Calculated properties

| crystal | system | theory | remark | E_seg,min (bulk interstitial reference in Al₃Sc, negative = bound) [eV] |
|---|---|---|---|---|
| C interstitial at the coincidence-site-lattice interface between Al₃Sc(111) and N-terminated TaN(0001) with the WC structure | Γ = 1/0.87 atoms/nm², 1:4 interface supercell, twisted by 0°, TaN lattice strained -1.6% and -1.6% | RPBE | not checked against measurements; an idealized interface, with no sites tried inside the TaN | -0.08 |